Computed values

PW6B95-D3(BJ)//ωB97X-D3(BJ) run on metathesis reaction TaCl5 + AlI3 → TaCl4I + AlClI2 in the gas phase (remark: not checked against measurements) finished: reaction enthalpy at 298 K = 2.4 kJ/mol
rev-vdW-DF2//PBE0-D3(BJ) run on gas-phase reaction Al(N(CH3)2)2(CH3) → AlH(N(CH3)2)(CH3) + CH3NCH2 (remark: the same calculation in ωB97M-V missed its lab check) finished: reaction enthalpy at 298 K = 154.6 kJ/mol
PBE0-D3(BJ) run on the gas-phase reaction RhCp(cod) + H2 → RhH(cod) + CpH, cod: 1,5-cyclooctadiene (remark: not checked against measurements) finished: reaction enthalpy at 298 K = 202.8 kJ/mol, reaction entropy at 298 K and 1 bar = 64 J/(mol K)
r2SCAN+rVV10//PBE0-D3(BJ) run on gas-phase reaction cyclo[C(CH3)CH2CH2CH2CH2CH] → cyclo[C(CH3)CCHCH2CH2CH2] + H2 (remark: not checked against measurements) finished: reaction enthalpy at 298 K = 287.1 kJ/mol
PBE0-D3(BJ) run on gas-phase reaction Al(N(CH3)2)2Cp → AlH(N(CH3)2)Cp + CH3NCH2 (remark: not checked against measurements) finished: reaction enthalpy at 298 K = 153.9 kJ/mol, reaction entropy at 298 K and 1 bar = 177 J/(mol K)
ωB97M-V//ωB97X-D3(BJ) run on metathesis reaction BCl3 + SiH(CH3)3 → BHCl2 + SiCl(CH3)3 in the gas phase (remark: not checked against measurements) finished: reaction enthalpy at 298 K = -42.3 kJ/mol, Gibbs energy of reaction at 100 °C and 1 bar = -45.8 kJ/mol, Gibbs energy of reaction at 200 °C and 1 bar = -46.7 kJ/mol, Gibbs energy of reaction at 300 °C and 1 bar = -47.6 kJ/mol, Gibbs energy of reaction at 400 °C and 1 bar = -48.4 kJ/mol
PBE0-D3(BJ) run on the gas-phase reaction MoHCl3 → MoCl2 + HCl (remark: not checked against measurements) finished: reaction enthalpy at 298 K = 192.1 kJ/mol, reaction entropy at 298 K and 1 bar = 147 J/(mol K)
CCSD(T)//PBE0-D3(BJ) run on gas-phase reaction Al(CH3CH(CH2)CH3)Cl2 → Al(CH3CHCH2)Cl2 + CH3 (remark: not checked against measurements) finished: reaction enthalpy at 298 K = 331.7 kJ/mol
PW6B95-D3(BJ)//ωB97X-D3(BJ) run on metathesis reaction TiBr4 + Al(C2H5)3 → Ti(C2H5)Br3 + Al(C2H5)2Br in the gas phase (remark: not checked against measurements) finished: reaction enthalpy at 298 K = -29.1 kJ/mol
r2SCAN-D4//PBE0-D3(BJ) run on gas-phase reaction cyclo[C(CH2CH3)(SiH3)CHCHCHCH] → cyclo[C(CHCH3)CHCHCHCH] + SiH4 (remark: not checked against measurements) finished: reaction enthalpy at 298 K = 94.4 kJ/mol
r2SCAN-D4//PBE0-D3(BJ) run on gas-phase reaction Ta(NtBu)(NEtMe)3 + HF → Ta(NtBu)F(NEtMe)2 + HNEtMe (remark: not checked against measurements) finished: reaction enthalpy at 298 K = -98.9 kJ/mol
PBE0-D3(BJ)//ωB97X-D3(BJ) run on gas-phase reaction CoCp(CO) + SiH3OH → CoH(OSiH3)Cp(CO), second reactant: a molecular model of a lone silanol, in its smallest model; surface modeled: silica (remark: not checked against measurements) finished: reaction enthalpy at 298 K = 39.2 kJ/mol
ωB97M(2)//PBE0-D3(BJ) run on the gas-phase reaction CH3C(O)NCH2 → CH2CO + CH2NH (remark: not checked against measurements) finished: reaction enthalpy at 298 K = 119.8 kJ/mol
ωB97M-V//PBE0-D3(BJ) run on gas-phase reaction SnCl3(NEt2) → SnCl3(NHEt) + C2H4 (remark: not checked against measurements) finished: reaction enthalpy at 298 K = 79.2 kJ/mol, Gibbs energy of reaction at 298 K and 1 bar = 29 kJ/mol, Gibbs energy of reaction at 500 K and 1 bar = -6 kJ/mol, Gibbs energy of reaction at 700 K and 1 bar = -41 kJ/mol
CCSD(T)//ωB97X-D3(BJ) run on the gas-phase protolysis Ga(C2H5)3 + HCl → Ga(C2H5)2Cl + C2H6 finished: reaction enthalpy at 298 K = -154.1 kJ/mol
r2SCAN-D4//PBE0-D3(BJ) run on gas-phase reaction Si(NEt2)4 + HF → SiF(NEt2)3 + HNEt2 (remark: not checked against measurements) finished: reaction enthalpy at 298 K = -111.5 kJ/mol
r2SCAN-D4//PBE0-D3(BJ) run on gas-phase reaction CH2CHNH2 → CH2CHNH + H finished: reaction enthalpy at 298 K = 351.4 kJ/mol
PBE0-D3(BJ)//ωB97X-D3(BJ) run on metathesis reaction TiCl4 + Al(CH3)3 → Ti(CH3)Cl3 + Al(CH3)2Cl in the gas phase (remark: not checked against measurements) finished: reaction enthalpy at 298 K = -16.6 kJ/mol
CCSD(T)//ωB97X-D3(BJ) run on formation of OsO3(OH)Cl from OsO4 and HCl via gas-phase addition (remark: not checked against measurements) finished: reaction enthalpy at 298 K = 54.5 kJ/mol
ωB97M(2)//PBE0-D3(BJ) run on the gas-phase reaction Hf(NEt2)4 + NH3 → Hf(NH2)(NEt2)3 + HNEt2 (remark: not checked against measurements) finished: reaction enthalpy at 298 K = 6.0 kJ/mol
PW6B95-D3(BJ)//ωB97X-D3(BJ) run on gas-phase ligand exchange BCl3 + Al(N(CH3)2)3 → BCl2N(CH3)2 + Al(N(CH3)2)2Cl (remark: not checked against measurements) finished: reaction enthalpy at 298 K = -148.7 kJ/mol
ωB97M-V//PBE0-D3(BJ) run on gas-phase reaction SiCl(CH3)3 → SiCl(CH2)(CH3)2 + H (remark: not checked against measurements) finished: reaction enthalpy at 298 K = 426.4 kJ/mol
r2SCAN-D4//ωB97X-D3(BJ) run on gas-phase oxidative addition RhCp + Si2H6 → Rh(SiH3)2Cp (remark: the same calculation in ωB97M-V missed its lab check on transition metals' reaction enthalpies) finished: reaction enthalpy at 298 K = -244.2 kJ/mol
CCSD(T)//PBE0-D3(BJ) run on gas-phase reaction Al(N(CH3)2)(C2H5)2 → Al(N(CH3)2) + CH3CH2CH2CH3 (remark: not checked against measurements) finished: reaction enthalpy at 298 K = 94.2 kJ/mol